Simulation summary

Formula, Space group, System, Method, Remark, Result
orthorhombic perovskite potassium niobate, -, "Mo_Nb defect, 1/6 substitution", HSE06, -, calculated widest band gap in the vicinity of the Fermi level 2.438 eV; calculated electronic gap between occupied and empty levels 0.000 eV
1T-SiTe2, P-3m1, -, mBEEF, doubtful, D(E) averaged from about 0.4 eV below to about 0.4 eV above EF 0.325 states/eV per atom
monoclinic Ge₃BiGaTe₆, No. 8, "V_Te⁰ defect (site 1 of 6), 33-atom simulation cell", rVV10, -, D(E) averaged from about 0.4 eV below to about 0.4 eV above EF 0.352 states/eV per atom
hexagonal FrMnBr₃, No. 194, -, PBEsol, not the ground state; doubtful, reciprocal of the direction-averaged inverse hole effective mass 1.134 mₑ
trigonal Mg₃IrGa₃Ge₂, No. 157, "Sb_Ge defect, 1/6 substitution", vdW-DF-cx, doubtful: it includes the strain energy of another functional's geometry, energy of substitution 0.1 eV
rhombohedral Au₂InSn, No. 160, "(11-20)-oriented surface, slab thickness = 5.9 Å", PBEsol, doubtful, D(E) averaged from about 0.2 eV below to about 0.2 eV above EF 0.399 states/eV per atom
tetragonal Ta₃MnRu₂, No. 123, "(110)-oriented surface, slab thickness = 6.4 Å", PBEsol, -, D(E) averaged from about 0.2 eV below to about 0.2 eV above EF 0.891 states/eV per atom
monoclinic Ca₂Rh₂Sb, No. 15, -, HISS, -, D(E) averaged from about 0.2 eV below to about 0.2 eV above EF 0.187 states/eV per atom
NbMoS₂Se₂, -, 2D sheet, HSE06, -, D(E) averaged from about 0.4 eV below to about 0.4 eV above EF 0.349 states/eV per atom
Rb₂AgNbS₄, -, "film, in (010) orientation,, thickness ~14 Å, Te replacing the outermost S atoms", HSE06, -, calculated Eg 2.0 eV
In3PAs2, Pm, "Ge substituting for P (site 1 of 2), 1 in 4", LDA, doubtful: it includes the strain energy of another functional's geometry, energy of substitution 1.2 eV
Mg6S5Se, R3, -, PBEsol, -, CBM effective mass 0.24 mₑ
cubic TaWCr₂, No. 225, -, PBEsol, -, D(E) averaged from about 0.4 eV below to about 0.4 eV above EF 0.603 states/eV per atom
orthorhombic ordered Ge₀.₅Si₄.₅C, No. 25, "V_Si⁰ defect (site 6 of 9), 48-atom simulation cell, with respect to the elemental phases", PBEsol, -, ΔEf 1.7 eV
orthorhombic YZrZn, No. 63, "Sc_Zr defect, 1/12 substitution", PBEsol, -, D(E) averaged from about 0.4 eV below to about 0.4 eV above EF 0.853 states/eV per atom
Sc4In3N7, R3, "C substituting for N (site 2 of 3), 1 in 14", SevenNet-0 (machine-learned potential), -, energy of substitution 2.3 eV